DFT results

Task: estimate the r²SCAN result for Sc2Pd6B in R-3m.
Answer: scandium electric field gradient (Vzz) -0.45 ×10²¹ V/m², asymmetry parameter of the electric field gradient at Sc 0.00, abs(CQ) for Sc 2.39 MHz, highest ν_NQR(Sc) 0.512 MHz, palladium electric field gradient (Vzz) -5.81 ×10²¹ V/m² and asymmetry parameter of the electric field gradient at Pd 0.86

Q: What does r²SCAN give for MnRh3Al4 in Pmmm?
A: The manganese electric field gradient (Vzz) is -2.90 ×10²¹ V/m², the asymmetry parameter of the electric field gradient at Mn is 0.07, the abs(CQ) for Mn is 23.1 MHz and the highest ν_NQR(Mn) is 6.93 MHz.

Task: estimate the r2SCAN+rVV10 result for CsK2Ag3Bi2 in R-3m.
Answer: cesium electric field gradient (Vzz) -1.64 ×10²¹ V/m², asymmetry parameter of the electric field gradient at Cs 0.00, abs(CQ) for Cs 0.136 MHz, highest ν_NQR(Cs) 0.029 MHz, potassium electric field gradient (Vzz) 1.77 ×10²¹ V/m² and asymmetry parameter of the electric field gradient at K 0.00

Task: estimate the r²SCAN result for Hf4Ru2In5 in P2/m.
Answer: ruthenium electric field gradient (Vzz) 7.99 ×10²¹ V/m², asymmetry parameter of the electric field gradient at Ru 0.47, abs(CQ) for Ru 88.9 MHz and highest ν_NQR(Ru) 25.6 MHz

Q: What does r²SCAN give for CoIr in Pnma?
A: The cobalt electric field gradient (Vzz) is 0.64 ×10²¹ V/m², the asymmetry parameter of the electric field gradient at Co is 0.46, the abs(CQ) for Co is 6.46 MHz and the highest ν_NQR(Co) is 1.35 MHz.

Q: What does r²SCAN give for VCr3Al in Cm?
A: The vanadium electric field gradient (Vzz) is 2.69 ×10²¹ V/m², the asymmetry parameter of the electric field gradient at V is 0.31, the abs(CQ) for V is 3.38 MHz, the highest ν_NQR(V) is 0.717 MHz, the aluminum electric field gradient (Vzz) is 0.97 ×10²¹ V/m² and the asymmetry parameter of the electric field gradient at Al is 0.51.

Task: estimate the r²SCAN result for MgZn11Al in C2/m.
Answer: magnesium electric field gradient (Vzz) 0.22 ×10²¹ V/m², asymmetry parameter of the electric field gradient at Mg 0.34, abs(CQ) for Mg 1.04 MHz, highest ν_NQR(Mg) 0.307 MHz, aluminum electric field gradient (Vzz) 0.54 ×10²¹ V/m² and asymmetry parameter of the electric field gradient at Al 0.18

Task: estimate the r2SCAN+rVV10 result for RbPu2SbS8 in Cm.
Answer: rubidium electric field gradient (Vzz) 2.46 ×10²¹ V/m², asymmetry parameter of the electric field gradient at Rb 0.63, abs(CQ) for Rb 7.94 MHz, highest ν_NQR(Rb) 4.23 MHz, antimony electric field gradient (Vzz) -21.4 ×10²¹ V/m² and asymmetry parameter of the electric field gradient at Sb 0.64

Q: What does r²SCAN give for CaRh3Sn2 in P6/mmm?
A: The calcium electric field gradient (Vzz) is 0.74 ×10²¹ V/m², the asymmetry parameter of the electric field gradient at Ca is 0.00, the abs(CQ) for Ca is 0.732 MHz, the highest ν_NQR(Ca) is 0.157 MHz, the rhodium electric field gradient (Vzz) is 5.59 ×10²¹ V/m² and the asymmetry parameter of the electric field gradient at Rh is 0.15.

Q: What does r²SCAN give for Na2Nb4O11 in R-3c?
A: The sodium electric field gradient (Vzz) is 0.36 ×10²¹ V/m², the asymmetry parameter of the electric field gradient at Na is 0.00, the abs(CQ) for Na is 0.896 MHz and the highest ν_NQR(Na) is 0.448 MHz.

Task: estimate the r²SCAN result for ordered TiNiCuIn0.5Ga0.5 in P-4m2.
Answer: gallium electric field gradient (Vzz) 1.06 ×10²¹ V/m², asymmetry parameter of the electric field gradient at Ga 0.00, abs(CQ) for Ga 4.39 MHz and highest ν_NQR(Ga) 2.19 MHz

Q: What does r²SCAN give for Zr2PdAu in Pmc21?
A: The palladium electric field gradient (Vzz) is 7.23 ×10²¹ V/m², the asymmetry parameter of the electric field gradient at Pd is 0.01, the abs(CQ) for Pd is 115 MHz and the highest ν_NQR(Pd) is 34.6 MHz.

Q: What does r²SCAN give for YAg2GeSe4 in Cm?
A: The yttrium electric field gradient (Vzz) is -1.67 ×10²¹ V/m², the asymmetry parameter of the electric field gradient at Y is 0.55, the germanium electric field gradient (Vzz) is -5.82 ×10²¹ V/m², the asymmetry parameter of the electric field gradient at Ge is 0.22, the abs(CQ) for Ge is 27.6 MHz and the highest ν_NQR(Ge) is 4.58 MHz.

Q: What does r²SCAN give for NbZn13 in C2/m?
A: The niobium electric field gradient (Vzz) is -5.82 ×10²¹ V/m², the asymmetry parameter of the electric field gradient at Nb is 0.70, the abs(CQ) for Nb is 45.0 MHz and the highest ν_NQR(Nb) is 7.20 MHz.

Task: estimate the r²SCAN result for Ta14NbV in Cmmm.
Answer: niobium electric field gradient (Vzz) -1.36 ×10²¹ V/m², asymmetry parameter of the electric field gradient at Nb 0.45, abs(CQ) for Nb 10.5 MHz and highest ν_NQR(Nb) 1.72 MHz

Task: estimate the r²SCAN result for BaCaLaBiO6 in P-1.
Answer: barium electric field gradient (Vzz) 7.35 ×10²¹ V/m², asymmetry parameter of the electric field gradient at Ba 0.38, abs(CQ) for Ba 42.0 MHz, highest ν_NQR(Ba) 21.5 MHz, calcium electric field gradient (Vzz) -4.48 ×10²¹ V/m² and asymmetry parameter of the electric field gradient at Ca 0.08

Q: What does r2SCAN+rVV10 give for Ce2AsTe3 in P-4m2?
A: The arsenic electric field gradient (Vzz) is -29.9 ×10²¹ V/m², the asymmetry parameter of the electric field gradient at As is 0.01, the abs(CQ) for As is 225 MHz and the highest ν_NQR(As) is 112 MHz.

Q: What does r2SCAN+rVV10 give for CsSeS in P-1?
A: The sulfur electric field gradient (Vzz) is 27.4 ×10²¹ V/m², the asymmetry parameter of the electric field gradient at S is 0.27, the abs(CQ) for S is 45.9 MHz and the highest ν_NQR(S) is 23.2 MHz.

Task: estimate the r²SCAN result for La2Au4Al3Ge in P-4m2.
Answer: lanthanum electric field gradient (Vzz) 5.73 ×10²¹ V/m², asymmetry parameter of the electric field gradient at La 0.74, abs(CQ) for La 28.5 MHz, highest ν_NQR(La) 5.75 MHz, germanium electric field gradient (Vzz) -5.66 ×10²¹ V/m² and asymmetry parameter of the electric field gradient at Ge 0.00

Task: estimate the r2SCAN+rVV10 result for Y4SiBiSe2 in P2/m.
Answer: silicon electric field gradient (Vzz) 0.37 ×10²¹ V/m², asymmetry parameter of the electric field gradient at Si 0.37, bismuth electric field gradient (Vzz) 3.80 ×10²¹ V/m², asymmetry parameter of the electric field gradient at Bi 0.44, abs(CQ) for Bi 38.7 MHz and highest ν_NQR(Bi) 6.36 MHz

Task: estimate the r²SCAN result for Pd3V2S8 in Pbam.
Answer: vanadium electric field gradient (Vzz) -4.20 ×10²¹ V/m², asymmetry parameter of the electric field gradient at V 0.64, abs(CQ) for V 5.28 MHz and highest ν_NQR(V) 1.08 MHz

Q: What does r²SCAN give for Y2RhAgAl4 in Amm2?
A: The rhodium electric field gradient (Vzz) is 3.58 ×10²¹ V/m², the asymmetry parameter of the electric field gradient at Rh is 0.39, the silver electric field gradient (Vzz) is 5.69 ×10²¹ V/m² and the asymmetry parameter of the electric field gradient at Ag is 0.32.

Q: What does r²SCAN give for BaAg6Ga2 in P4/mmm?
A: The barium electric field gradient (Vzz) is 1.11 ×10²¹ V/m², the asymmetry parameter of the electric field gradient at Ba is 0.00, the abs(CQ) for Ba is 6.31 MHz, the highest ν_NQR(Ba) is 3.16 MHz, the gallium electric field gradient (Vzz) is 0.72 ×10²¹ V/m² and the asymmetry parameter of the electric field gradient at Ga is 0.00.

Task: estimate the r²SCAN result for Mn2PtSb6 in P-31m.
Answer: manganese electric field gradient (Vzz) -1.02 ×10²¹ V/m², asymmetry parameter of the electric field gradient at Mn 0.00, abs(CQ) for Mn 8.12 MHz, highest ν_NQR(Mn) 2.44 MHz, antimony electric field gradient (Vzz) 18.3 ×10²¹ V/m² and asymmetry parameter of the electric field gradient at Sb 0.79

Q: What does r²SCAN give for La3Au2Zn in P4/mmm?
A: The zinc electric field gradient (Vzz) is 1.84 ×10²¹ V/m², the asymmetry parameter of the electric field gradient at Zn is 0.00, the abs(CQ) for Zn is 5.41 MHz and the highest ν_NQR(Zn) is 1.62 MHz.

Q: What does r2SCAN+U give for LiFe(HPO3)2 in I-42d?
A: The hydrogen electric field gradient (Vzz) is 1.74 ×10²¹ V/m², the asymmetry parameter of the electric field gradient at H is 0.01, the abs(CQ) for H is 0.120 MHz, the highest ν_NQR(H) is 0.091 MHz, the phosphorus electric field gradient (Vzz) is -2.48 ×10²¹ V/m² and the asymmetry parameter of the electric field gradient at P is 0.64.

Task: estimate the r2SCAN+rVV10 result for TlCm5Se8 in I-4.
Answer: thallium electric field gradient (Vzz) 8.62 ×10²¹ V/m² and asymmetry parameter of the electric field gradient at Tl 0.00

Task: estimate the r²SCAN result for La2InSn2 in P4/mbm.
Answer: lanthanum electric field gradient (Vzz) 8.17 ×10²¹ V/m², asymmetry parameter of the electric field gradient at La 0.55, abs(CQ) for La 40.7 MHz, highest ν_NQR(La) 8.44 MHz, indium electric field gradient (Vzz) -7.08 ×10²¹ V/m² and asymmetry parameter of the electric field gradient at In 0.00

Task: estimate the r2SCAN+rVV10 result for K3Mn2S4 in C2/c.
Answer: manganese electric field gradient (Vzz) 3.98 ×10²¹ V/m², asymmetry parameter of the electric field gradient at Mn 0.34, abs(CQ) for Mn 31.7 MHz and highest ν_NQR(Mn) 9.31 MHz

Q: What does r²SCAN give for Sc3Zr3TiN8 in R-3m?
A: The scandium electric field gradient (Vzz) is -0.87 ×10²¹ V/m², the asymmetry parameter of the electric field gradient at Sc is 0.47, the abs(CQ) for Sc is 4.62 MHz, the highest ν_NQR(Sc) is 0.967 MHz, the zirconium electric field gradient (Vzz) is -3.46 ×10²¹ V/m² and the asymmetry parameter of the electric field gradient at Zr is 0.16.

Q: What does r2SCAN+rVV10 give for RbAgReBr6 in P-31c?
A: The rubidium electric field gradient (Vzz) is -1.78 ×10²¹ V/m², the asymmetry parameter of the electric field gradient at Rb is 0.01, the abs(CQ) for Rb is 5.76 MHz, the highest ν_NQR(Rb) is 2.88 MHz, the silver electric field gradient (Vzz) is 2.07 ×10²¹ V/m² and the asymmetry parameter of the electric field gradient at Ag is 0.01.

Q: What does r2SCAN+rVV10 give for Rb2KSbBr6 in P2_1/c?
A: The rubidium electric field gradient (Vzz) is -1.81 ×10²¹ V/m², the asymmetry parameter of the electric field gradient at Rb is 0.50, the abs(CQ) for Rb is 5.83 MHz, the highest ν_NQR(Rb) is 3.03 MHz, the potassium electric field gradient (Vzz) is 0.60 ×10²¹ V/m² and the asymmetry parameter of the electric field gradient at K is 0.25.